First-principles data

When the KF(100) [Fm-3m]/RbO(011) [Immm] heterojunction is calculated with r2SCAN+rVV10 with HSE06 band edges, the valence offset (film less substrate) is -4.99 eV and the conduction offset (film less substrate) is -0.0912 eV.